* tetragonal Mn₃Fe (I4/mmm): r2SCAN ħω_p 3.00 eV, r.m.s. Fermi speed 3.04 ×10⁵ m/s, figure of merit ρ_0λ 18.5 ×10⁻¹⁶ Ω m², minimum plasma frequency 2.52 eV, maximum plasma frequency 3.22 eV, resistivity × MFP along the best axis 17.2 ×10⁻¹⁶ Ω m²
* monoclinic Ta₂PdS₅ (C2/m): r2SCAN ħω_p 1.32 eV, r.m.s. Fermi speed 1.89 ×10⁵ m/s, figure of merit ρ_0λ 64.2 ×10⁻¹⁶ Ω m², minimum plasma frequency 0.73 eV, maximum plasma frequency 1.66 eV, resistivity × MFP along the best axis 36.6 ×10⁻¹⁶ Ω m²
* La2Ag3Au2 (C2/m): r2SCAN ħω_p 3.48 eV, r.m.s. Fermi speed 4.34 ×10⁵ m/s, figure of merit ρ_0λ 19.7 ×10⁻¹⁶ Ω m², minimum plasma frequency 2.66 eV, maximum plasma frequency 3.89 eV, resistivity × MFP along the best axis 16.7 ×10⁻¹⁶ Ω m²
* monoclinic Zr₄Co₃Rh (Pm): r2SCAN ħω_p 2.59 eV, r.m.s. Fermi speed 2.87 ×10⁵ m/s, figure of merit ρ_0λ 22.8 ×10⁻¹⁶ Ω m², minimum plasma frequency 2.20 eV, maximum plasma frequency 2.76 eV, resistivity × MFP along the best axis 19.3 ×10⁻¹⁶ Ω m²
* monoclinic Zr₂Pd₂Ga₃ (C2/m): r2SCAN ħω_p 3.33 eV, r.m.s. Fermi speed 4.33 ×10⁵ m/s, figure of merit ρ_0λ 20.5 ×10⁻¹⁶ Ω m², minimum plasma frequency 2.65 eV, maximum plasma frequency 3.95 eV, resistivity × MFP along the best axis 15.0 ×10⁻¹⁶ Ω m²
* ZrIr6Ga5 (Cmmm): r2SCAN ħω_p 4.79 eV, r.m.s. Fermi speed 7.41 ×10⁵ m/s, figure of merit ρ_0λ 16.3 ×10⁻¹⁶ Ω m², minimum plasma frequency 3.90 eV, maximum plasma frequency 5.94 eV, resistivity × MFP along the best axis 10.3 ×10⁻¹⁶ Ω m²
* Ti4TaGe3 (I4/mcm): r2SCAN ħω_p 2.57 eV, r.m.s. Fermi speed 2.47 ×10⁵ m/s, figure of merit ρ_0λ 20.1 ×10⁻¹⁶ Ω m², minimum plasma frequency 1.83 eV, maximum plasma frequency 3.62 eV, resistivity × MFP along the best axis 11.6 ×10⁻¹⁶ Ω m²
* tetragonal Pt₃Sb (I4/mmm): r2SCAN ħω_p 2.08 eV, r.m.s. Fermi speed 4.61 ×10⁵ m/s, figure of merit ρ_0λ 53.5 ×10⁻¹⁶ Ω m², minimum plasma frequency 1.12 eV, maximum plasma frequency 2.42 eV, resistivity × MFP along the best axis 39.9 ×10⁻¹⁶ Ω m²
* orthorhombic Au₇Zn₂Ga₂ (Imm2): r2SCAN ħω_p 6.48 eV, r.m.s. Fermi speed 10.0 ×10⁵ m/s, figure of merit ρ_0λ 12.5 ×10⁻¹⁶ Ω m², minimum plasma frequency 5.46 eV, maximum plasma frequency 7.48 eV, resistivity × MFP along the best axis 10.1 ×10⁻¹⁶ Ω m²
* orthorhombic BaPtGe₂ (Cmcm): r2SCAN ħω_p 4.11 eV, r.m.s. Fermi speed 5.39 ×10⁵ m/s, figure of merit ρ_0λ 16.7 ×10⁻¹⁶ Ω m², minimum plasma frequency 2.21 eV, maximum plasma frequency 5.23 eV, resistivity × MFP along the best axis 10.4 ×10⁻¹⁶ Ω m²
* tetragonal Ni₂AgGa₂ (P4/mbm): r2SCAN ħω_p 4.78 eV, r.m.s. Fermi speed 5.13 ×10⁵ m/s, figure of merit ρ_0λ 12.4 ×10⁻¹⁶ Ω m², minimum plasma frequency 4.42 eV, maximum plasma frequency 5.42 eV, resistivity × MFP along the best axis 8.49 ×10⁻¹⁶ Ω m²
* monoclinic Co₃Zn₂₂ (C2/m): r2SCAN ħω_p 3.70 eV, r.m.s. Fermi speed 4.45 ×10⁵ m/s, figure of merit ρ_0λ 17.1 ×10⁻¹⁶ Ω m², minimum plasma frequency 3.50 eV, maximum plasma frequency 3.87 eV, resistivity × MFP along the best axis 15.9 ×10⁻¹⁶ Ω m²
* orthorhombic Pt₄Sb (Imma): r2SCAN ħω_p 3.41 eV, r.m.s. Fermi speed 3.93 ×10⁵ m/s, figure of merit ρ_0λ 18.2 ×10⁻¹⁶ Ω m², minimum plasma frequency 2.87 eV, maximum plasma frequency 3.79 eV, resistivity × MFP along the best axis 15.1 ×10⁻¹⁶ Ω m²
* monoclinic Ni₂ZnB (C2/m): r2SCAN ħω_p 4.73 eV, r.m.s. Fermi speed 4.99 ×10⁵ m/s, figure of merit ρ_0λ 11.7 ×10⁻¹⁶ Ω m², minimum plasma frequency 3.18 eV, maximum plasma frequency 5.46 eV, resistivity × MFP along the best axis 9.03 ×10⁻¹⁶ Ω m²
* YHfRu2 (P4/mmm): r2SCAN ħω_p 5.75 eV, r.m.s. Fermi speed 7.66 ×10⁵ m/s, figure of merit ρ_0λ 11.8 ×10⁻¹⁶ Ω m², minimum plasma frequency 5.61 eV, maximum plasma frequency 5.82 eV, resistivity × MFP along the best axis 11.5 ×10⁻¹⁶ Ω m²
* orthorhombic Mg₃Au₄Al₄ (Immm): r2SCAN ħω_p 5.72 eV, r.m.s. Fermi speed 8.63 ×10⁵ m/s, figure of merit ρ_0λ 13.7 ×10⁻¹⁶ Ω m², minimum plasma frequency 5.23 eV, maximum plasma frequency 6.03 eV, resistivity × MFP along the best axis 12.9 ×10⁻¹⁶ Ω m²
* triclinic ZnInSn (P1̄): r2SCAN ħω_p 7.89 eV, r.m.s. Fermi speed 12.3 ×10⁵ m/s, figure of merit ρ_0λ 10.2 ×10⁻¹⁶ Ω m², minimum plasma frequency 7.22 eV, maximum plasma frequency 8.61 eV, resistivity × MFP along the best axis 8.79 ×10⁻¹⁶ Ω m²
* ScNbRh6 (P-6m2): r2SCAN ħω_p 4.95 eV, r.m.s. Fermi speed 4.59 ×10⁵ m/s, figure of merit ρ_0λ 10.0 ×10⁻¹⁶ Ω m², minimum plasma frequency 4.93 eV, maximum plasma frequency 4.99 eV, resistivity × MFP along the best axis 9.51 ×10⁻¹⁶ Ω m²
* triclinic Zr₁₃Rh₂ (P1̄): r2SCAN ħω_p 2.31 eV, r.m.s. Fermi speed 2.04 ×10⁵ m/s, figure of merit ρ_0λ 20.2 ×10⁻¹⁶ Ω m², minimum plasma frequency 2.10 eV, maximum plasma frequency 2.59 eV, resistivity × MFP along the best axis 16.3 ×10⁻¹⁶ Ω m²
* hexagonal TaCoB₄ (P6/mmm): r2SCAN ħω_p 3.07 eV, r.m.s. Fermi speed 4.21 ×10⁵ m/s, figure of merit ρ_0λ 25.2 ×10⁻¹⁶ Ω m², minimum plasma frequency 2.74 eV, maximum plasma frequency 3.64 eV, resistivity × MFP along the best axis 17.9 ×10⁻¹⁶ Ω m²
* monoclinic CaCu₂Sn₂ (C2/m): r2SCAN ħω_p 5.20 eV, r.m.s. Fermi speed 8.02 ×10⁵ m/s, figure of merit ρ_0λ 15.1 ×10⁻¹⁶ Ω m², minimum plasma frequency 4.17 eV, maximum plasma frequency 5.85 eV, resistivity × MFP along the best axis 12.7 ×10⁻¹⁶ Ω m²
* Sc3Mg2Pd3 (P63/mcm): r2SCAN ħω_p 2.94 eV, r.m.s. Fermi speed 2.62 ×10⁵ m/s, figure of merit ρ_0λ 16.6 ×10⁻¹⁶ Ω m², minimum plasma frequency 2.82 eV, maximum plasma frequency 3.17 eV, resistivity × MFP along the best axis 13.8 ×10⁻¹⁶ Ω m²
* Fe3NiPd12 (P4/mmm): r2SCAN ħω_p 5.31 eV, r.m.s. Fermi speed 4.86 ×10⁵ m/s, figure of merit ρ_0λ 12.0 ×10⁻¹⁶ Ω m², minimum plasma frequency 5.25 eV, maximum plasma frequency 5.34 eV, resistivity × MFP along the best axis 11.1 ×10⁻¹⁶ Ω m²
* hexagonal ScMn₆P₄ (P6̄m2): r2SCAN ħω_p 1.66 eV, r.m.s. Fermi speed 1.83 ×10⁵ m/s, figure of merit ρ_0λ 34.9 ×10⁻¹⁶ Ω m², minimum plasma frequency 1.58 eV, maximum plasma frequency 1.81 eV, resistivity × MFP along the best axis 28.4 ×10⁻¹⁶ Ω m²
* Sr3Ca3Ru4O14 (P1): r2SCAN ħω_p 1.70 eV, r.m.s. Fermi speed 2.93 ×10⁵ m/s, figure of merit ρ_0λ 55.6 ×10⁻¹⁶ Ω m², minimum plasma frequency 0.19 eV, maximum plasma frequency 2.09 eV, resistivity × MFP along the best axis 36.5 ×10⁻¹⁶ Ω m²
* orthorhombic ScMoGe (Pnma): r2SCAN ħω_p 2.98 eV, r.m.s. Fermi speed 3.67 ×10⁵ m/s, figure of merit ρ_0λ 21.1 ×10⁻¹⁶ Ω m², minimum plasma frequency 2.43 eV, maximum plasma frequency 3.57 eV, resistivity × MFP along the best axis 14.1 ×10⁻¹⁶ Ω m²
* CuHfSnS4 (Imma): r2SCAN ħω_p 2.44 eV, r.m.s. Fermi speed 4.25 ×10⁵ m/s, figure of merit ρ_0λ 38.5 ×10⁻¹⁶ Ω m², minimum plasma frequency 1.84 eV, maximum plasma frequency 3.10 eV, resistivity × MFP along the best axis 27.5 ×10⁻¹⁶ Ω m²
* orthorhombic Ag₃Zn₁₃ (Amm2): r2SCAN ħω_p 7.73 eV, r.m.s. Fermi speed 10.5 ×10⁵ m/s, figure of merit ρ_0λ 9.40 ×10⁻¹⁶ Ω m², minimum plasma frequency 7.57 eV, maximum plasma frequency 7.95 eV, resistivity × MFP along the best axis 8.95 ×10⁻¹⁶ Ω m²
* monoclinic Y₃Au₄Ge₂ (C2/m): r2SCAN ħω_p 2.97 eV, r.m.s. Fermi speed 5.17 ×10⁵ m/s, figure of merit ρ_0λ 32.3 ×10⁻¹⁶ Ω m², minimum plasma frequency 2.48 eV, maximum plasma frequency 3.37 eV, resistivity × MFP along the best axis 26.1 ×10⁻¹⁶ Ω m²
* hexagonal V₅P₃N (P6₃/mcm): r2SCAN ħω_p 2.42 eV, r.m.s. Fermi speed 2.08 ×10⁵ m/s, figure of merit ρ_0λ 18.9 ×10⁻¹⁶ Ω m², minimum plasma frequency 2.05 eV, maximum plasma frequency 3.04 eV, resistivity × MFP along the best axis 12.6 ×10⁻¹⁶ Ω m²
* Ca2MgPd4Si3 (P-4m2): r2SCAN ħω_p 4.74 eV, r.m.s. Fermi speed 5.59 ×10⁵ m/s, figure of merit ρ_0λ 12.8 ×10⁻¹⁶ Ω m², minimum plasma frequency 3.99 eV, maximum plasma frequency 5.08 eV, resistivity × MFP along the best axis 10.8 ×10⁻¹⁶ Ω m²
* tetragonal Ca₂NiPd₃Sn₄ (P4̄m2): r2SCAN ħω_p 4.97 eV, r.m.s. Fermi speed 6.76 ×10⁵ m/s, figure of merit ρ_0λ 13.9 ×10⁻¹⁶ Ω m², minimum plasma frequency 3.18 eV, maximum plasma frequency 5.65 eV, resistivity × MFP along the best axis 10.6 ×10⁻¹⁶ Ω m²